Calculated properties

BeW$_{2}$B in Amm2, No. 38 by DFT (r2SCAN) => 5d orbital population per W atom (occupied states) 4.9, occupied W 5d band center relative to the Fermi level -3.79 eV, 2p orbital population per B atom (occupied states) 2.6, occupied B 2p band center relative to the Fermi level -5.04 eV
FeLiAs$_{2}$O$_{7}$ in C2, No. 5 by r2SCAN+U => 2p orbital population per O atom (occupied states) 5.0, centroid of the occupied O 2p PDOS (E$_{VBM}$ = 0) -2.38 eV
MnCsICl$_{2}$ in R-3m, No. 166 by r2SCAN+U+rVV10 => minimum manganese–chlorine bond distance d$_{min}$ 2.53 angstrom, minimum manganese–iodine bond distance d$_{min}$ 2.84 angstrom, minimum cesium–chlorine bond distance d$_{min}$ 3.81 angstrom, minimum cesium–iodine bond distance d$_{min}$ 3.89 angstrom
C$_{8}$H$_{24}$N$_{4}$O$_{20}$P$_{4}$ in P-1, No. 2 by r2SCAN+rVV10 => average QTAIM atomic volume of C 6.4 Å³, average QTAIM atomic volume of H 3.3 Å³, average QTAIM atomic volume of P 3.0 Å³, average QTAIM atomic volume of O 16.9 Å³, average QTAIM atomic volume of N 12.2 Å³
RhAcTeO$_{6}$ in P312, No. 149 by DFT (r2SCAN) => EFG V$_{zz}$ (Rh) -0.22 ×10²¹ V/m², EFG asymmetry (Rh) 0.00, EFG V$_{zz}$ (Ac) -33.8 ×10²¹ V/m², EFG asymmetry (Ac) 0.00, EFG V$_{zz}$ (Te) 5.10 ×10²¹ V/m², EFG asymmetry (Te) 0.00
AlAuPd in P-1, No. 2 by DFT (r2SCAN) => density of states at the Fermi energy including spin-orbit interaction 0.27 per eV per atom
CdCs$_{3}$Cl$_{5}$ in I4/mcm, No. 140 by r2SCAN+rVV10 => elastic tensor component C$_{11}$ 23.6 GPa, elastic tensor component C$_{12}$ 9.1 GPa, elastic tensor component C$_{13}$ 13.0 GPa, elastic tensor component C$_{33}$ 24.2 GPa, elastic tensor component C$_{44}$ 11.8 GPa, elastic tensor component C$_{66}$ 9.2 GPa
Er$_{2}$LaK$_{3}$Se$_{6}$ in C2/m, No. 12 by r2SCAN+rVV10 shifted to the HSE06 gap => static index of refraction (electronic only) 2.26, ε$_{∞}$ 5.13, index of refraction at 589 nm 2.40, long-wavelength refractive-index anisotropy 0.124, double refraction for 589 nm light 0.168, Abbe value 12
Au$_{6}$Ca$_{5}$Ba in P2/m, No. 10 by DFT (r2SCAN) => real part ε$_{1}$ of the complex permittivity for 633 nm light -4.2, imaginary part of the dielectric constant at a wavelength of 633 nm 4.5
Bi$_{3}$TlO$_{4}$I$_{2}$ in Amm2, No. 38 by DFT (r2SCAN) => m*$_{DOS}$ (electrons) 0.42 mₑ, CB effective density of states at 300 K 6.9e+18 per cm³, energy separation between the two lowest conduction bands 0.34 eV, effective hole mass 2.1 mₑ, hole DOS mass m$_{dh}$ 5.9 mₑ, effective density of states for holes at T = 300 K 3.6e+20 per cm³
InAuY in P-62m, No. 189 by DFT (r2SCAN) => bulk modulus B$_{0}$ 93 GPa
Sn$_{2}$LaSb in P4/mmm, No. 123 by hybrid DFT (HSE06) => calculated bandgap 0.00 eV
CrMn$_{3}$O$_{6}$ in P1, No. 1 by r2SCAN+U => ⟨μ$_{spin}$(Cr)⟩ including induced moments 3 μB
In$_{2}$Cu$_{5}$S$_{7}$ in C2, No. 5 by DFT (r2SCAN) => mean Bader charge on copper atoms 0.62 e, mean Bader charge on indium atoms 1.31 e, mean Bader charge on sulfur atoms -0.81 e
Li$_{6}$NBr$_{2}$Cl in I4/m, No. 87 by DFT (r2SCAN) => atomic volume 16.6 Å³/atom
ZrNiSb in P-6m2 by DFT (r2SCAN) => real part ε$_{1}$ of the complex permittivity for 633 nm light 8.8, imaginary part of the dielectric constant at a wavelength of 633 nm 17
LaRbO$_{2}$ in P6$_{3}$/mmc, No. 194 by DFT (r2SCAN) => 4p orbital population per Rb atom (occupied states) 5.9, centroid of the occupied Rb 4p PDOS (E$_{VBM}$ = 0) -10.10 eV, 5d orbital population per La atom (occupied states) 1.2, centroid of the occupied La 5d PDOS (E$_{VBM}$ = 0) -1.36 eV, 4f orbital population per La atom (occupied states) 0.2, centroid of the occupied La 4f PDOS (E$_{VBM}$ = 0) -0.55 eV
IrInSr$_{2}$O$_{6}$ in C2/m, No. 12 by DFT (r2SCAN) => absolute local spin moment on Ir including SOC 0.70 μB, absolute local spin moment on O including SOC 0.08 μB
Cr$_{2}$AuHS$_{4}$ in P-6m2, No. 187 by DFT (r2SCAN) => absolute local spin moment on Cr including SOC 2.75 μB
Ca3MgIn2 in Cmmm by DFT (r2SCAN) => volume-normalized absorption cross section of a small nanosphere in water (400–700 nm) 23 μm²/μm³, volume-normalized absorption cross section of a small nanosphere in water (700–1350 nm) 8.6 μm²/μm³
Fe$_{2}$Rb$_{3}$H$_{9}$ in P6$_{3}$/mmc, No. 194 by DFT (r2SCAN) => average QTAIM atomic volume of Rb 28.7 Å³, average QTAIM atomic volume of Fe 11.4 Å³, average QTAIM atomic volume of H 10.9 Å³
Nb4MoSi3 in I4/mcm by DFT (r2SCAN) => calculated bandgap 0.00 eV
CaLaBi in I4/mmm by r2SCAN+rVV10 => E$_{f}$ -0.93 eV atom⁻¹
Pd$_{3}$CdO$_{4}$ in Pm-3n, No. 223 by DFT (r2SCAN) => interband contribution to ε$_{2}$ at 0.5 eV 19, interband contribution to ε$_{2}$ at 0.75 eV 7.7, interband contribution to ε$_{2}$ at 1 eV 6.6, interband contribution to ε$_{2}$ at 1.25 eV 13, interband contribution to ε$_{2}$ at 1.5 eV 12, interband contribution to ε$_{2}$ at 2 eV 12